First-principles data

Compound  Symmetry  System  Theory  Result
TaNb2Rh3  P4/mmm  neutral O interstitial, 24-atom cell  DFT (PBEsol)  DOS near E$_{F}$ (about ±0.4 eV) 0.723 states/eV per atom
Rh$_{2}$NiAl$_{4}$  R-3m, rhombohedral  neutral Ni$_\text{i}$ center, simulation box of 28 atoms  r²SCAN+rVV10  DOS near E$_{F}$ (about ±0.4 eV) 0.308 states/eV per atom
Zr2MoN3  C2/m  neutral Mo vacancy, 36-atom cell  hybrid DFT (HSE06)  DOS near E$_{F}$ (about ±0.4 eV) 0.239 states/eV per atom
Heusler TiCu$_{2}$Al  -  vanadium dopant on a Ti site, 12.5% V doping  DFT (r2SCAN)  DOS near E$_{F}$ (about ±0.4 eV) 0.434 states/eV per atom; DOS spin polarization near E$_{F}$ 14.50 %; total magnetic moment per cell 1.995 Bohr magnetons; highest spin magnetic moment among all atomic sites 2.108 Bohr magnetons
PtPd$_{6}$Cu  P4/mmm, tetragonal  -  hybrid DFT (HSE06)  DOS near E$_{F}$ (about ±0.4 eV) 1.046 states/eV per atom
NiV$_{2}$Se$_{6}$  C2/m, monoclinic  S$_\text{Se}$ center (site 2 of 3), 1 of 18 replaced  r²SCAN+D3(BJ)  DOS near E$_{F}$ (about ±0.4 eV) 0.297 states/eV per atom
Y$_{6}$Sb$_{5}$Se  C2/m, monoclinic  As$_\text{Sb}$ center (site 2 of 3), 1 of 15 replaced  SOGGA11  DOS near E$_{F}$ (about ±0.4 eV) 0.218 states/eV per atom
La$_{3}$Pd$_{4}$Zn$_{4}$  C2/m, monoclinic  Ga$_\text{Zn}$ center, 1 of 12 replaced  DFT (PBEsol)  DOS near E$_{F}$ (about ±0.4 eV) 0.551 states/eV per atom
MnCoAl12  Amm2  neutral Al vacancy (next to 10 Al and 1 Co), 28-atom cell  optB88-vdW  DOS near E$_{F}$ (about ±0.4 eV) 0.309 states/eV per atom
CrTi2NbN4  R3m  -  r²SCAN+rVV10  DOS near E$_{F}$ (about ±0.4 eV) 0.387 states/eV per atom; DOS spin polarization near E$_{F}$ 2.07 %; highest spin magnetic moment among all atomic sites 2.427 Bohr magnetons
HfTiAl2  P4/mmm  neutral Ti-on-Hf antisite, 32-atom cell  hybrid DFT (HSE06)  DOS near E$_{F}$ (about ±0.4 eV) 0.560 states/eV per atom
Ta$_{2}$RuPt  I4/mmm, tetragonal  Mo$_\text{Ru}$ center, 1 of 8 replaced  r²SCAN+rVV10  DOS near E$_{F}$ (about ±0.4 eV) 0.721 states/eV per atom